First-principles data

At the DFT-r2SCAN level, SrCu3Si2 (space group C2/m) shows a states at the Fermi level per eV per atom of its element (Sr 4d) of 0.44, a states at the Fermi level per eV per atom of its element (Cu 3d) of 0.15 and a states at the Fermi level per eV per atom of its element (Si 3p) of 0.58. According to DFT-r2SCAN, Cr₂NiPd₆ (space group Fmmm) has a states at the Fermi level of 0.88 per eV per atom. At the DFT-r2SCAN level, Ti₅WIr₄ (space group P4/mmm) shows a reflectance (450 nm) of 49 %, a reflectance (550 nm) of 52 %, a reflectance (633 nm) of 53 % and a reflectance (650 nm) of 53 %. At the r2SCAN+U level, CuNiF₆ (space group R3̄) shows an electrons per atom (filled shells, Cu 3d) of 8.7, a band centre from the valence band top (filled shells, Cu 3d) of -3.01 eV, an electrons per atom (filled shells, Ni 3d) of 7.6, a band centre from the valence band top (filled shells, Ni 3d) of -4.22 eV, an electrons per atom (filled shells, F 2p) of 5.6 and a band centre from the valence band top (filled shells, F 2p) of -1.93 eV.